DFT results

[optB88-vdW//rev-vdW-DF2] adsorbed CH2CNC on Ru(0001) with preadsorbed CH at 7.9 per nm², periodic surface cell of 1.02 square nanometres (remark: the same calculation in rev-vdW-DF2 missed its lab check on clean surfaces; the layer rearranges into a lower form than its reference): formation energy (against CH4(g), NH3(g) and H2(g)) = 4.15 eV, change in adsorption energy from the clean surface (positive if weaker) = 0.32 eV
[ωB97X-D3(BJ)] gaseous SiMe2(OMe)⁻, singlet, anion of: methoxodimethylsilicon: zero-point energy = 3.094 eV
[r2SCAN+rVV10] H-free a-SiO_xC_y with 9 at.% C (cell composition Si42C10O64), reaction Si-O + NH3 → Si-NH2 + H-O of one molecule with one Si-O bond, lowest among the bonds of this kind examined (remark: barely checked against measurements; the glass is a bond-switching model; probably about 0.2 eV too low, to judge by coupled cluster on molecules): transition-state energy (relative to the free gas and the empty glass) = -0.41 eV
[r2SCAN] TaN in P-6m2, interstitial B atom, another low-energy configuration, B with 3 neighboring N, 1.70 Å from the closest N site of the perfect crystal (remark: not checked against measurements): relative energy (above r2SCAN's most stable site, which has B next to 1 N, host N displaced off the lattice sites; without zero-point energy) = 0.03 eV
[ωB97M-V//ωB97X-D3(BJ)] gas-phase dissociation ZrCl3(NHtBu)⁻ → ZrCl2(NHtBu)⁻ + Cl (remark: not checked against measurements): dissociation energy at 0 K = 5.24 eV
[harmonic transition-state theory on rev-vdW-DF2] bond scission in SiIN(CH3)2* giving N(CH3)2* and SiI* on C49-TiSi2(021) terminated by Si atoms (lattice constants a < c < b) (remark: this method missed its lab check on barriers): log10 of the forward rate constant in s⁻¹ (200 °C) = 10.7, log10 of the forward rate constant in s⁻¹ (300 °C) = 11.1, log10 of the forward rate constant in s⁻¹ (400 °C) = 11.5, log10 of the backward rate constant in s⁻¹ (300 °C, per site at unit coverages) = 7.3
[transition-state theory on r2SCAN on r2SCAN+rVV10 geometries] bond-switch-generated a-SiO2 of normal density, one N2 molecule (remark: the same calculation in r2SCAN+rVV10 missed its lab check on average over such films; the glass is a bond-switching model; uncertain by an order of magnitude or more; this model of silica is too open, and so too permeable; in some cells the top is approximate, as no saddle converged): log10 of the permeability in mol/(m s Pa) (dilute gas, 25 °C, median over 5 cells) = -33.1, log10 of the permeability in mol/(m s Pa) (dilute gas, 200 °C, median over 5 cells) = -26.6, log10 of the permeability in mol/(m s Pa) (dilute gas, 400 °C, median over 5 cells) = -23.2, log10 of the permeability in mol/(m s Pa) (dilute gas, 900 °C, median over 5 cells) = -19.6
[HSE06] O-deficient site (V_O) with added H close to the a-Al2O3/a-InGaZnO4 interface, 1.6 Å deep in a-InGaZnO4, measured from interface 2 (remark: one site in one model; one charge is only metastable; the glass itself may hold the carrier; the passivant doesn't stay bonded at the defect; includes a wider rearrangement of the stack; an unsure charge correction; its depth differs with its charge; this method missed its lab check): transition level above valence band of amorphous InGaZnO4 (+3/+1) = 2.73 eV
[PBEsol] anatase TiO2 supercell of 12 formula units with 2 Ti replaced by Er and 1 O vacancy, lowest-energy configuration found, relaxed to zero stress, space group P1, parent anatase axes with a ≤ b, single domain at 0 K and constant strain (remark: the same calculation in r2SCAN+rVV10 missed its lab check; the cell is polar, so this may be a frozen ferroelectric's response): permittivity between fields of ±1 MV/cm (along a) = 59.5, polarization induced by 1 MV/cm (along a, in the stiffer sense) = 3.96 μC/cm², energy density stored at 1 MV/cm (along a, in the stiffer sense) = 1.89 J/cm³, polarization induced by 1 MV/cm (along a, in the softer sense) = 6.40 μC/cm², energy density stored at 1 MV/cm (along a, in the softer sense) = 3.31 J/cm³
[r2SCAN+rVV10//rev-vdW-DF2] SiI2 adsorbed on Cu(111) (remark: the same calculation in rev-vdW-DF2 missed its lab check on binding energies; some starts fell apart, so it may be short-lived): harmonic free energy of adsorption at 10 Pa (200 °C) = -1.48 eV, harmonic free energy of adsorption at 10 Pa (300 °C) = -1.22 eV, harmonic free energy of adsorption at 10 Pa (400 °C) = -0.96 eV
[HISS] 4H-SiC, Ir on the Si site, hexagonal Si site, spin moment 2 μB in charge state -1 and 3 μB in charge state -2 (remark: such values missed their lab check): vertical emission energy if radiative (electron capture at charge -1) = 0.27 eV, vertical photoionization energy (electron release from charge -2) = 0.91 eV, vertical emission energy if radiative (hole capture at charge -2) = 2.77 eV, vertical photoionization energy (hole release from charge -1) = 3.41 eV
[rev-vdW-DF2//r2SCAN+rVV10] amorphous HfO2 with 6.7 OH/nm², trimethylamine adsorbed, 1.19 nm² periodic slab model (remark: not checked against measurements; one patch of a glass that a learned potential made): molecular adsorption energy (negative if bound) = -0.99 eV
[PBE0-D3(BJ)//ωB97X-D3(BJ) (ωB97X-V for some structures)] the reactant complex of the gas-phase oxidative addition Ru(C6H6) + SiH2Cl2 → Ru(SiH2Cl)(C6H6)Cl, triplet (remark: not checked against measurements): enthalpy at 298 K relative to the separated reactants = -10.0 kJ/mol
[r2SCAN+rVV10//rev-vdW-DF2] an adlayer of N(CH3)3 on Al-terminated Ni2Al3(10-11), 1.21 nm² cell (remark: not checked against measurements): mean adsorption energy per adsorbate (negative if bound) (0.8 per nm²) = -1.20 eV, mean adsorption energy per adsorbate (negative if bound) (1.7 per nm²) = -1.12 eV, mean adsorption energy per adsorbate (negative if bound) (2.5 per nm²) = -1.06 eV
[LDA on r2SCAN+rVV10 geometries] isolated slab with 6 metal-atom layers built from bulk P42/nmc Hf0.5Zr0.5O2 in the (110) orientation, indexed on a 3.6 × 3.6 × 5.2 Å cell, Hf and Zr in alternate planes, 1×2 cell, bare, held to its symmetry (remark: not checked against measurements; keeps its phase only while its symmetry is held): surface energy (mean of both faces) = 2.01 J/m2, energy relative to the bulk monoclinic (P21/c) phase = 634.1 meV per cation, magnitude of the difference between its faces' vacuum levels = 0.00 eV
[ωB97X-D3(BJ)] gaseous HfCpH3⁻, doublet, anion of: (cyclopentadienyl)trihydridohafnium: lowest Hirshfeld spin population on one lone H on the central Hf = 0.01, highest Hirshfeld spin population on one lone H on the central Hf = 0.02
[HSE06 on r2SCAN geometries] amorphous indium gallium zinc oxide with an atomic ratio of In:Ga:Zn = 2:1:1, In atom (bonded to 4 O; 3.13 Å from the defect) at an O vacancy (charge +2; the missing O was bonded to 2 In and 1 Zn; nearest metals In at 2.2 Å, Zn at 2.4 Å, In at 2.4 Å, In at 3.1 Å and Zn at 3.2 Å) (remark: such values missed their lab check, which had only other elements; a learned potential made the glass): quadrupole coupling C_Q of ¹¹⁵In = -207 MHz
[HSE06] an adatom of Au on free-standing monolayer WS2 (2H) under 2% biaxial compression (remark: such values missed their lab check): transition level above valence band (+1/0) = 0.40 eV, transition level below conduction band (+1/0) = 2.16 eV, transition level relative to the vacuum level (+1/0) = -5.64 eV, transition level above valence band (0/-1) = 2.23 eV, transition level below conduction band (0/-1) = 0.33 eV, transition level relative to the vacuum level (0/-1) = -3.81 eV
[scalar-relativistic LDA] isolated neutral Ti–Tc atom pair, lowest electronic state found, head-on collision, vs. center-of-mass energy (remark: not checked against measurements): distance of closest approach (at 1000 eV) = 0.582 Å, distance of closest approach (at 3000 eV) = 0.401 Å
[LDA] ZrO2 in the tetragonal P42/nmc structure with Y replacing 6.25% of the cations, charge-balanced by vacancies on 1.56% of the O sites, epitaxially strained to the (001) plane of the polar phase at -2% biaxial strain, in its own lowest-energy orientation, single Zr30Y2O63 SQS (remark: the same calculation in r2SCAN+rVV10 missed its lab check): energy relative to the polar Pca21 film = -38.1 meV per formula unit
[ωB97M-V/SMD//B3LYP-D4] the aqueous cleavage of the Hf-O bond of Hf(OH)3-OTi(OH)3 (a cluster model of doped or mixed HfO2) by HF2⁻, 3 further explicit waters, etchant at 1 mol/L, a path on which the metal first binds the new group (remark: this method missed its lab check; another path, with a much lower barrier, may be taken instead; the metal has fewer neighbors than in many solids, so may react far more easily than its film; the metal may hold too few waters; ωB97M-V's barriers on metals are below measured ones; forms with a further bridge, which can be much lower, were left out): gas-phase electronic part of the Gibbs energy barrier at 25 °C = 77.6 kJ/mol, continuum solvation part of the Gibbs energy barrier at 25 °C = -3.2 kJ/mol, zero-point part of the Gibbs energy barrier at 25 °C = -5.5 kJ/mol, thermal enthalpy part of the Gibbs energy barrier at 25 °C = -1.1 kJ/mol, entropic (-TΔS) part of the Gibbs energy barrier at 25 °C = 1.4 kJ/mol
[PBEsol] polar orthorhombic Hf0.5Zr0.5O2 (space group Pca2_1) with 6.25% of the cations replaced by Y and 6.25% by Ta, (001) film, 0% biaxial strain, Hf14Zr14Y2Ta2O64 SQS cell, single domain, axis 1 = long axis, axis 3 ∥ P (fluorite reference) (remark: not checked against measurements): piezoelectric constant e33 = -1.45 C/m², piezoelectric constant e31 = -1.61 C/m², piezoelectric constant e32 = -1.55 C/m², piezoelectric constant e15 = -0.24 C/m², piezoelectric constant e24 = 0.75 C/m²
[r2SCAN] near-interfacial As DB site (backed by one In and two Ga) with fluorine added to it in the Al2O3/In0.5Ga0.5As(110) heterostructure, 0.6 Å from interface 1 into the In0.5Ga0.5As, whose upper (110) face abuts Al2O3 (remark: one site in one model; the defect moves or rebonds away from this site; the site was built around H, so may be tight; a lower structure may be missing; the passivant doesn't stay bonded at the defect; not checked against measurements): passivation reaction energy (negative if exothermic) exchanging atoms with F2 molecules (Fermi level at mid-gap of In0.5Ga0.5As) = -4.26 eV, passivation reaction energy (negative if exothermic) from HF, releasing 1/2 H2 (Fermi level at mid-gap of In0.5Ga0.5As) = -1.44 eV
[transition-state theory on optB88-vdW//r2SCAN+rVV10] bare Pt(111) slab, reaction HfCl4 → HfCl3* + Cl* at a full inhibitor layer of 3-hexyne (bound by hexyne → C6H9* + ½ H2; 3.0 per nm²), less one molecule per cell,, A = 1.67 nm², P = 10 Pa (remark: not checked against measurements; with estimated vibrations): Arrhenius activation energy of the reaction from the adsorbed state (250 °C) = 0.46 eV, log10 of the rate constant of the reaction from the adsorbed state in s⁻¹ (250 °C) = 8.7, log10 of the reverse rate constant in s⁻¹ (250 °C) = 11.7, log10 of the forward rate per site in s⁻¹, ignoring the reverse reaction (250 °C) = 4.1